clean Cu(111) surface, surface Cu atom (bonded to 9 Cu, and to Cl of the adsorbate; level with the adsorbate-free surface's top heavy atom; one of 8 alike) beside reacted CCl4 (split into CCl2 (on Cu) and 2 × Cl (on Cu)), coverage 1.14 per nm² by r2SCAN ΔSCF on r2SCAN+rVV10 geometries (remark: its lab check passed, but had no case like this; other products may be lower) -> binding energy of the Cu 2p3/2 photoemission line (zero at the Fermi level, calibrated using one measured line) 932.62 eV, copper 2p3/2 core-electron binding energy shift (ΔCEBE) from the same level in the substrate -0.19 eV, ΔBE_initial(Cu 2p3/2) vs. substrate peak -0.33 eV, screening component of the substrate-referenced copper 2p3/2 binding-energy shift 0.14 eV